DFT results

Compound, Symmetry, Functional, me* [m_0]
CdBeSSe, #156, DFT (LDA), 0.19